Task: estimate the r²SCAN + spin-orbit coupling result for electron carriers in BiS2 (P2_1) (remark: The undoped crystal's own electrons and holes change the coefficient by 10 μV/K or more up to 10¹⁹ per cm³ at 900 K, and the second set's often at heavier doping and lower temperature too. Those values hang on the gap, and on giving electrons and holes the same relaxation time. r2SCAN usually makes a gap too narrow. HSE06 gives these bands a gap of 0.96 eV).
Answer: Seebeck coefficient (1e+18 cm⁻³ doping, 300 K) -387 μV K⁻¹, Seebeck coefficient (1e+19 cm⁻³ doping, 300 K) -201 μV K⁻¹, Seebeck coefficient (1e+20 cm⁻³ doping, 300 K) -74 μV K⁻¹ and Seebeck coefficient (1e+21 cm⁻³ doping, 300 K) -37 μV K⁻¹

Q: What does HSE06 give for BaAgNiF6 (C2)?
A: The optical dielectric constant is 2.41, the n is 1.55, the Δn is 0.151, the sub-bandgap reflectance is 0.047 and the electronic polarizability is 11.4 Å³ per formula unit.

Task: estimate the r2SCAN result for Li4SrP2 (R-3m).
Answer: frequency of the strongest IR mode 276 cm^-1, infrared intensity IIR of the strongest IR-active phonon 1343 km/mol, combined IR intensity of all vibrational modes 3137 km/mol and highest longitudinal-optic (LO) polar mode frequency 475 cm^-1

Q: What does r²SCAN+rVV10 give for C10H14B2Cl4MnN2O4 (P-1)?
A: The % change in a per 1% change in cell volume is 0.46, the percentage b-axis strain at 1% volumetric strain is 0.16 and the relative change in cell parameter c (%) for a relative volume change of 1% is 0.22.

Task: estimate the HSE06 + spin-orbit coupling result for electron carriers in AlSb.
Answer: Seebeck coefficient (1e+18 cm⁻³ doping, 300 K) -520 μV K⁻¹, Seebeck coefficient (1e+19 cm⁻³ doping, 300 K) -324 μV K⁻¹, Seebeck coefficient (1e+20 cm⁻³ doping, 300 K) -141 μV K⁻¹ and Seebeck coefficient (1e+21 cm⁻³ doping, 300 K) -56 μV K⁻¹

Q: What does HSE06 + spin-orbit coupling give for holes in Tl2Pt2O7 (Fd-3m)?
A: The Seebeck coefficient (1e+18 cm⁻³ doping, 300 K) is 528 μV K⁻¹, the Seebeck coefficient (1e+19 cm⁻³ doping, 300 K) is 332 μV K⁻¹, the Seebeck coefficient (1e+20 cm⁻³ doping, 300 K) is 152 μV K⁻¹ and the Seebeck coefficient (1e+21 cm⁻³ doping, 300 K) is 48 μV K⁻¹.

Q: What does r²SCAN + spin-orbit coupling give for Sr2SnSbP (P21/m) (remark: The undoped crystal's own electrons and holes change the coefficient by 10 μV/K or more up to 10¹⁸ per cm³ at 600 K and up to 10¹⁹ at 900 K, and the second set's often at heavier doping and lower temperature too. Those values, of which some even have their sign reversed, hang on the gap, and on giving electrons and holes the same relaxation time. r2SCAN usually makes a gap too narrow. HSE06 gives these bands a gap of 0.83 eV)?
A: The Seebeck coefficient along the most conductive principal axis at 600 K without doping is -472 μV K⁻¹, the Seebeck coefficient along the most conductive principal axis at 900 K without doping is -337 μV K⁻¹, the intrinsic S at T = 600 K along the principal axis with the second-largest σ is -378 μV K⁻¹, the intrinsic S at T = 900 K along the principal axis with the second-largest σ is -250 μV K⁻¹, the undoped Seebeck coefficient along the third-best conducting direction at 600 K is -221 μV K⁻¹ and the undoped Seebeck coefficient along the third-best conducting direction at 900 K is -175 μV K⁻¹.

Q: What does HSE06 + spin-orbit coupling give for holes in Ca2P2S6 (P2_1/c)?
A: The Seebeck coefficient (1e+18 cm⁻³ doping, 600 K) is 761 μV K⁻¹, the Seebeck coefficient (1e+19 cm⁻³ doping, 600 K) is 563 μV K⁻¹, the Seebeck coefficient (1e+20 cm⁻³ doping, 600 K) is 365 μV K⁻¹ and the Seebeck coefficient (1e+21 cm⁻³ doping, 600 K) is 169 μV K⁻¹.

Task: estimate the r²SCAN + spin-orbit coupling result for holes in CaCuP (P63/mmc) (remark: The undoped crystal's own electrons and holes change the coefficient by 10 μV/K or more up to 10¹⁹ per cm³ at 300 K, up to 10²⁰ at 600 K and up to 10²⁰ at 900 K, and the second set's often at heavier doping and lower temperature too. Those values hang on the overlap, and on giving electrons and holes the same relaxation time. r2SCAN can close a real gap. HSE06 gives these bands a gap of 0.40 eV).
Answer: Seebeck coefficient (1e+18 cm⁻³ doping, 300 K) 15 μV K⁻¹, Seebeck coefficient (1e+19 cm⁻³ doping, 300 K) 27 μV K⁻¹ and Seebeck coefficient (1e+20 cm⁻³ doping, 300 K) 60 μV K⁻¹

Task: estimate the HSE06 result for Rb2SiP4O13 (P-1).
Answer: optical dielectric constant 2.35, n 1.53, Δn 0.022, sub-bandgap reflectance 0.044 and electronic polarizability 20.7 Å³ per formula unit

Task: estimate the r2SCAN result for MgZrN2 (Pnma) (for T = 300 K).
Answer: phonon frequency at which cumulative κ_lat reaches 50% of the total 77 cm^-1 and phonon frequency at which cumulative κ_lat reaches 90% of the total 170 cm^-1

Task: estimate the r2SCAN result for AgZnScF6 (P-31c) (for T = 300 K).
Answer: phonon frequency below which 50% of the heat is carried for a grain size of 100 nm 49 cm^-1 and phonon frequency below which 90% of the heat is carried for a grain size of 100 nm 312 cm^-1

Q: What does r²SCAN+rVV10 give for MgZn3Te4 (I-42m) (at 300 K)?
A: The median mean free path (MFP) of heat-conducting phonons is 400 nm, the median group velocity of heat-carrying phonons is 2.0 km/s and the τ_median of heat-conducting phonons is 210 ps.

Q: What does r²SCAN + spin-orbit coupling give for electron carriers in LaAlGe (I4_1md) (remark: The undoped crystal's own electrons and holes change the coefficient by 10 μV/K or more up to 10²⁰ per cm³ at 300 K, up to 10²¹ at 600 K and up to 10²¹ at 900 K, and the second set's often at heavier doping and lower temperature too. Those values, of which some even have their sign reversed, hang on the overlap, and on giving electrons and holes the same relaxation time. r2SCAN can close a real gap. HSE06 gives these bands no gap)?
A: The Seebeck coefficient (1e+18 cm⁻³ doping, 600 K) is 1 μV K⁻¹, the Seebeck coefficient (1e+19 cm⁻³ doping, 600 K) is -1 μV K⁻¹, the Seebeck coefficient (1e+20 cm⁻³ doping, 600 K) is -18 μV K⁻¹ and the Seebeck coefficient (1e+21 cm⁻³ doping, 600 K) is -73 μV K⁻¹.

Task: estimate the r2SCAN result for ordered Mg0.5Zn0.5O (P3m1).
Answer: % change in a per 1% change in cell volume 0.28 and relative change in cell parameter c (%) for a relative volume change of 1% 0.43

Q: What does HSE06 give for Mg3ZnO4 (Pm-3m)?
A: The optical dielectric constant is 3.33, the n is 1.83, the Δn is 0.000, the sub-bandgap reflectance is 0.085 and the electronic polarizability is 7.86 Å³ per formula unit.